{"compound": "CaRuO3", "system": "(001) film, about 8 Å thick", "method": "PBEsol", "remark": "doubtful", "calculated E_gap [eV]": 0.00}